Computed values

Within HSE12+SOC, the ZnCu2Y (100) surface in Pnma (3.4 Å film) is found to have a work function of 3.6 eV.
Pd12Sc3Sb in P4/mmm was studied in r²SCAN+SOC, where its electronic density of states near the Fermi level (within about 0.4 eV) equals 0.496 states/eV per atom.
A neutral Fe vacancy in FeAl2 in Fddd (48-atom cell, Fe-rich) was studied in PET-OMat-S (machine-learned potential), where its defect formation enthalpy ΔH_f equals 1.7 eV.
Mo substituting for W in NbWMn4 in F-43m (1 in 4) was studied in DFT-PBEsol, where its a-axis length equals 6.669 Å, its mean distance between the dopant and its 16 nearest neighbours equals 2.796 Å and its ΔV_atom/V_atom equals -0.032 %.
Within HISS+SOC, Sn2Ge4SeTe5 in Pm is found to have a calculated max. energy gap near E_F of 0.216 eV and a calculated HOMO-LUMO gap of 0.216 eV.
Within PET-OMAD-S (machine-learned potential), CdZn4STe4 in Cm is found to have an average volume per atom of 27 Å3/atom.
Within SevenNet-0 (machine-learned potential), Mn6Cr2ZrHf3 in R3m is found to have an average volume per atom of 14 Å3/atom.
A two-dimensional crystal of Ga5InTe4S2 in Cm (2 layers) was studied in rVV10, where its energy of cleavage equals 0.3 J/m^2.
Neutral interstitial hydrogen in Zn4Y3Sr in P4/mmm (32-atom cell) was studied in hybrid DFT (HSE06), where its electronic density of states near the Fermi level (within about 0.4 eV) equals 0.568 states/eV per atom.
Within SevenNet-l3i5+D3(BJ) (machine-learned potential), SrSiAs2O8 in C2/m (remark: without LO-TO splitting) is found to have a highest Γ-point phonon frequency of 914 cm⁻¹.
The neutral phosphorus vacancy (site 1 of 3) in Ir3MnLa2P4 in P-4m2 (30-atom cell, from the pure elements) was studied in DFT (r2SCAN) (remark: doubtful: the cells may be in different spin or electronic states, so their differences needn't come from the stated change), where its defect formation enthalpy ΔH_f equals -0.2 eV.
The (010) surface of Sc6NiGa5 in Cmmm (6.9 Å film) was studied in hybrid DFT (HSE06) (remark: doubtful: the result may have an error that comes from the set-up or the analysis), where its work function equals 4.3 eV.
The neutral fluorine vacancy in CuYF6 in R-3 (32-atom cell) was studied in DFT (r2SCAN), where its average outward displacement of the defect's nearest neighbors equals -0.123 Å and its maximum host-atom displacement equals 0.413 Å.
Within PET-OMAD-S (machine-learned potential), Ti2OsRu3Si2 in Pn-3m is found to have a formation energy per atom of -0.9 eV atom⁻¹.
Within DFT-PBEsol, SnS2 in Fd-3m is found to have a birefringence n_∥ − n_⊥ relative to the optic axis of 0.000. In experiments on SnS2 (CdI2 type, P-3m1), the size of the birefringence is 0.69 (single crystal, at 690 nm).
Within r²SCAN+rVV10, neutral indium on the zinc site in In2ZnNiRh4 in P4/mmm (32-atom cell) is found to have an electronic density of states near the Fermi level (within about 0.4 eV) of 0.452 states/eV per atom, a spin polarisation near the Fermi level of -34.76 %, a net spin magnetic moment per cell of 7.702 μB and a largest on-site spin moment of 1.131 μB.
Within DFT-PBEsol, a calcium dopant on a potassium site in RhNaK2H6 in P-3m1 (1 in 12) is found to have a calculated max. energy gap near E_F of 2.575 eV and a calculated HOMO-LUMO gap of 0.000 eV.
A germanium dopant on a bismuth site (6-fold site) in pilsenite (Bi4Te3) (1 in 16) was studied in hybrid DFT (HSE06), where its energy of substitution equals 0.4 eV.
Within hybrid DFT (HSE06), neutral scandium on the silver site in AgPdSc2 in P4/mmm (32-atom cell) (remark: doubtful: the average over energy may be far from the value at the Fermi level itself, and can even change the other way) is found to have an electronic density of states near the Fermi level (within about 0.4 eV) of 0.557 states/eV per atom.
Within N12, Se substituting for N in AgH4WNS4 in I-4 (1 in 4) is found to have a net spin magnetic moment per cell of 0.999 μB and a largest on-site spin moment of 0.386 μB.
A phosphorus dopant on a nitrogen site in Ta2CN in P-3m1 (1 in 8) was studied in DFT (r2SCAN), where its energy of substitution equals 1.8 eV.
Within SevenNet-l3i5 (machine-learned potential), PdCr3 in Pm-3n is found to have an elastic stiffness constant C11 of 329.2 GPa, an elastic stiffness constant C12 of 218.2 GPa and an elastic stiffness constant C44 of -7.01 GPa.
Ti3Se in Pm-3n was studied in DFT (LDA), where its electronic density of states near the Fermi level (within about 0.4 eV) equals 1.346 states/eV per atom.
Within optB86b-vdW, SnMn in P6/mmm is found to have a magnetization M of 1.1 μ_B/atom.
Neutral platinum on the iron site in Pt9FeCr2 in P4/mmm (48-atom cell, from the pure elements) was studied in r²SCAN+rVV10 (remark: doubtful: it includes the strain energy of another functional's geometry), where its defect formation enthalpy ΔH_f equals 1.3 eV.
Within r²SCAN+SOC, the L21 AlCu2Mn (110) surface (4.1 Å film) is found to have an electronic density of states near the Fermi level (within about 0.2 eV) of 0.507 states/eV per atom, a largest on-site spin moment of 4.116 μB and a largest absolute orbital contribution to an atom's magnetic moment of 0.005 μB.
Within hybrid DFT (HSE06), InRbCsBr5 in Pmmm is found to have a formation energy per atom of -1.5 eV atom⁻¹.
Within DFT (r2SCAN), a zirconium dopant on a hafnium site in hafnium diantimonide in I4/mcm (1 in 8) is found to have an electronic density of states near the Fermi level (within about 0.4 eV) of 0.279 states/eV per atom.
Ge substituting for Al (site 1 of 3) in Ru2Ni3PtAl6 in P4/mmm (4.17% Ge) was studied in r²SCAN-L, where its electronic density of states near the Fermi level (within about 0.4 eV) equals 0.397 states/eV per atom.
Within PBEsol+DMFT, neutral rhodium on the vanadium site (site 1 of 2) in Rh2V5Ta in P-4m2 (32-atom cell) is found to have a largest local d moment surviving at long times in the paramagnet of 0.432 μB and a largest unscreened (instantaneous) d-shell local moment of 1.913 μB.
Within HSEsol, a neutral Ir vacancy in Sc2IrCu in P4/mmm (32-atom cell) is found to have an electronic density of states near the Fermi level (within about 0.4 eV) of 0.484 states/eV per atom.
The (110) surface of Cu8Sn in I4/mmm (11.0 Å film) was studied in DFT-PBEsol, where its electronic density of states near the Fermi level (within about 0.2 eV) equals 0.336 states/eV per atom.